Computed values

Formula & Space group & Method & Remark & ΔE$_{f}$ [eV/atom] & lab value \\
\hline
trigonal CCr$_{2}$Mo$_{2}$N$_{3}$ & No. 156 & SCAN & - & -0.39 & - \\
monoclinic Al$_{2}$InO$_{6}$Sc & No. 8 & MACE-MPA-0+D3(BJ) (machine-learned potential) & - & -2.98 & - \\
monoclinic GeMo$_{2}$Si$_{5}$W & No. 8 & GGA-PBE & - & -0.36 & - \\
NiPtAs4 & P21/c & GGA-PBEsol & - & -0.41 & - \\
monoclinic GeS$_{2}$Se$_{2}$Sn & No. 6 & r2SCAN+rVV10 & doubtful: it includes the strain energy of another functional's geometry & -0.35 & - \\
pyrite FeS$_{2}$ & No. 205 & PET-OMat-S (machine-learned potential) & - & -0.52 & formation enthalpy = -177.9 kJ/mol (298 K) \\
monoclinic GaInS$_{3}$ & No. 8 & GGA-PBE & - & -0.54 & - \\
MnNiTe2 & R-3m & GGA-PBEsol & - & 0.03 & - \\
rhombohedral COSc$_{2}$ & No. 166 & DFT-LDA & doubtful: it includes the strain energy of another functional's geometry & -2.13 & - \\
monoclinic C$_{6}$Hf$_{5}$Nb & No. 12 & MACE-MPA-0 (machine-learned potential) & - & -0.96 & - \\
monoclinic I$_{8}$Pb$_{3}$Sn & No. 10 & PBE+D3(BJ) & - & -0.90 & - \\
orthorhombic KNaNbO$_{6}$Ta & No. 47 & DFT-LDA & doubtful: it includes the strain energy of another functional's geometry & -2.93 & - \\
tetragonal Se$_{3}$W & No. 130 & PBE+D3(BJ) & - & -0.02 & - \\
Zr2TiN3 & P2/m & r²SCAN & - & -1.93 & - \\
ZrTiGeSi3 & C2 & r²SCAN & - & -0.47 & - \\
tetragonal CaCoFeP$_{2}$ & No. 119 & DFT-LDA & - & -0.95 & - \\